Q: What does r²SCAN+rVV10 give for Si(100)-(2×1), with one H on each dimer atom, after replacing 5.1 H per nm² by Br (1.18 nm² cell) (remark: from a provisional projection)?
A: The mean ICOHP of the intact back bonds to Si before the modification (surface Si bonded to 1 Br of the added atoms) is -5.35 eV and the mean ICOHP of the intact back bonds to Si after the modification (surface Si bonded to 1 Br of the added atoms) is -5.29 eV.